[r2SCAN+rVV10] 4H-SiC (11-20) surface with the remaining sites H-covered, reaction SiH2Cl2(g) → SiH2Cl* + Cl* (dissociative adsorption; SiH2Cl goes to the C atom and Cl to the Si atom) at two bonded surface atoms (bare Si and bare C), 1.07 nm² cell: ZPE shift of the initial-state adsorption energy (before reaction) = 0.02 eV, difference in zero-point energy between the product and the separated reactants (product minus reactants) = 0.09 eV
[r2SCAN+rVV10] α-cristobalite SiO2(101) with 4.9 single silanols per nm², reaction Al-O-H* + Hf(NMe2)4 → Al-O-Hf(NMe2)3* + HNMe2 (next cycle's ligand exchange; following O-H* + AlMe3 → O-AlMe2* + CH4 and then O-AlMe2* + H2O → O-AlMe(OH)* + CH4 and then O-AlMe(OH)* + H2O → O-Al(OH)2* + CH4; the grafted Al is bonded to one O and one OH of the surface), 1.63 nm² cell: ZPE shift of the initial-state adsorption energy (before reaction) = 0.05 eV
[r2SCAN+rVV10] clean NiO(100), etch step CH3Cl(g) → CH3 (on 1 Ni) + Cl (on 1 Ni) (CH3Cl breaking its C-Cl bond), 1.38 nm² cell (remark: no Hubbard U): zero-point energy change upon adsorption prior to reaction = 0.04 eV, reaction ZPE change, ΔZPE_rxn (product minus separated reactants) = -0.01 eV
[r2SCAN+rVV10] hydroxylated monoclinic ZrO2(001) with 7.5 bridging OH/nm², reaction O-H* + Zr(NEtMe)4 → O-Zr(NEtMe)3* + HNEtMe (first ligand exchange), 1.07 nm² cell: ZPE shift of the initial-state adsorption energy (before reaction) = 0.01 eV, ΔZPE of reaction (separated reactants → separated products) = 0.04 eV
[r2SCAN+rVV10] adsorbate-free Si(001)-2×1 with SB steps in the rebonded configuration, reaction SiHCl3(g) → SiCl3* + H* (dissociative adsorption) at two neighbouring rebonded atoms at a step's foot (bare Si and bare Si), 4.73 nm² cell (remark: the steps were kept buckled, though a level form with spins is lower in some methods): ZPE shift of the initial-state adsorption energy (before reaction) = 0.00 eV
[r2SCAN+rVV10] hydroxylated α-Al2O3(0001), with 15.3 bridging OH per nm², reaction O-H* + Si(OEt)4 → O-Si(OEt)3* + EtOH (first ligand exchange), 1.37 nm² cell: ZPE shift of the initial-state adsorption energy (before reaction) = 0.00 eV, ΔZPE of reaction (separated reactants → separated products) = -0.03 eV
[r2SCAN+rVV10] GaN(0001) surface with 3/4 ML OH and 1/4 ML H2O atop the surface Ga atoms, etch step *Ga + *OH + HF(g) → *Ga-F + H2O(g) (HF turning OH into H2O), 1.05 nm² cell (remark: the polar slab has an unscreened field; the surface is metastable, as it has a lower form): zero-point energy change upon adsorption prior to reaction = 0.07 eV, ΔZPE of reaction (separated reactants → separated products) = 0.00 eV
[r2SCAN+rVV10] Si0.5Ge0.5(100)-2×1 with one F saturating the dangling bond of each dimer atom, etch step F2(g) → F (on a further Si) + F (on the site's own Si and its neighbour Ge), with the surface's Si-Ge parted (the first reaction of F2 near the Si-Si back bond of (*Ge)(*GeF)(*Si)SiF), at a site with one Si that starts bonded to F at 1.59, Si at 2.35, Ge at 2.39 and Ge at 2.47 Å, 1.22 nm² cell (remark: one random arrangement of the alloy): zero-point energy term in the adsorption energy of the pre-reaction complex = 0.03 eV, ΔE_ZPE for forming the product from the separated reactants = 0.06 eV
[r2SCAN+rVV10] Ru(0001) surface, no adsorbates or surface termination groups, reaction MoO2Cl2 → MoO2Cl* + Cl* (dissociative adsorption), 1.01 nm² cell: ZPE shift of the initial-state adsorption energy (before reaction) = 0.01 eV, difference in zero-point energy between the product and the separated reactants (product minus reactants) = 0.01 eV
[r2SCAN+rVV10] fluorinated beta-Ga2O3(010), 11.6 F/nm², ligand transfer F* + Ga(CH3)3 → CH3* + GaF(CH3)2, which hands CH3 to a top Ga atom (originally bonded to 3 F and 2 O), 1.37 nm² cell (remark: a ligand has nearly transferred in the adsorbed state; the surface is metastable, as it has a lower form): zero-point energy change upon adsorption prior to reaction = 0.01 eV
[r2SCAN+rVV10] β-Si3N4(0001) slab capped with 6.0 NH2/nm² and 6.0 NH/nm², etch step (*N)2(*NH)Ge(NH2) + HF(g) → (*N)2(*NH)GeF + NH3(g) (HF replacing NH2; Ge in place of the reacting Si atom), 1.50 nm² cell: zero-point energy term in the adsorption energy of the pre-reaction complex = 0.07 eV, ΔZPE of reaction (isolated reactants to isolated products) = 0.03 eV
[r2SCAN+rVV10] hydroxylated bixbyite In2O3(111) with 3.4 bridging OH/nm², reaction OH* + EtSH → SEt* + H2O (surface group's replacement), 1.78 nm² cell: ZPE shift of the initial-state adsorption energy (before reaction) = 0.03 eV, ΔZPE of reaction (separated reactants → separated products) = 0.00 eV
[r2SCAN+rVV10] NH2/H-terminated AlN(10-10), with one NH2 per surface Al and one H per surface N, reaction N-AlMe2* + N2H4 → N-AlMe(NHNH2)* + CH4 (co-reactant's ligand exchange; following N-H* + AlMe3 → N-AlMe2* + CH4; the grafted Al is bonded to one N and one NH2 of the surface), 0.93 nm² cell: ZPE shift of the initial-state adsorption energy (before reaction) = 0.04 eV, ΔZPE of reaction (separated reactants → separated products) = -0.03 eV
[r2SCAN+rVV10] W(110) surface, no adsorbates or surface termination groups, reaction AlMe3 → AlMe2* + Me* (dissociative adsorption), 1.13 nm² cell: ZPE shift of the initial-state adsorption energy (before reaction) = 0.00 eV, difference in zero-point energy between the product and the separated reactants (product minus reactants) = -0.02 eV
[r2SCAN+rVV10] bare CoSi2(111) with Si-Co-Si trilayer termination, etch step Cl2(g) → 2 Cl (each on 1 Co and 1 Si) (Cl2 breaking its Cl-Cl bond), 1.10 nm² cell: zero-point energy change upon adsorption prior to reaction = 0.01 eV, reaction ZPE change, ΔZPE_rxn (product minus separated reactants) = 0.04 eV
[r2SCAN+rVV10] bare NiSi(010), in the setting Pnma, whose b is the shortest axis, etch step CH3Cl(g) → CH3 (on 1 Si) + Cl (on 1 Si) (CH3Cl breaking its C-Cl bond), 1.13 nm² cell (remark: the surface is metastable, as it has a lower form): zero-point energy change upon adsorption prior to reaction = 0.03 eV, reaction ZPE change, ΔZPE_rxn (product minus separated reactants) = 0.00 eV
[r2SCAN+rVV10] amorphous-phase InGaZnO4 with a clean, unfunctionalized surface, etch step Cl2(g) → Cl (on 1 O) + Cl (on 1 Zn) (Cl2 breaking its Cl-Cl bond), 1.16 nm² cell (remark: one patch of a glass that a learned potential made): zero-point energy term in the adsorption energy of the pre-reaction complex = 0.02 eV, ΔE_ZPE for forming the product from the separated reactants = 0.03 eV
[r2SCAN+rVV10] hydroxylated monoclinic HfO2(-111) with 2.3 terminal and 2.3 bridging OH/nm², reaction O-H* + Hf(MeCp)2Me(OMe) → O-Hf(MeCp)2(OMe)* + CH4 (first ligand exchange), 1.31 nm² cell: ZPE shift of the initial-state adsorption energy (before reaction) = 0.05 eV
[r2SCAN+rVV10] five-coordinate site of α-AlF3(01-12), ligand transfer F* + Hhfac → hfac* + HF, which hands hfac to a top Al atom (originally bonded to 5 F), 1.92 nm² cell: zero-point energy change upon adsorption prior to reaction = 0.01 eV, ΔZPE of reaction (separated reactants → separated products) = -0.10 eV
[r2SCAN+rVV10] β-phase ZrF4(100) with a single added ZrF4 unit, ligand transfer F* + Hacac → acac* + HF, which hands acac to the added Zr atom (originally bonded to 6 F), 1.54 nm² cell: zero-point energy change upon adsorption prior to reaction = 0.04 eV
[r2SCAN+rVV10] clean mixed-dimer InP(001)-(2×4) surface, reaction GaCl3(g) → GaCl2* + Cl* (dissociative adsorption; GaCl2 goes to the P atom and Cl to the In atom) at the two atoms of one dimer (bare In and bare P), 2.77 nm² cell: ZPE shift of the initial-state adsorption energy (before reaction) = 0.02 eV, difference in zero-point energy between the product and the separated reactants (product minus reactants) = 0.01 eV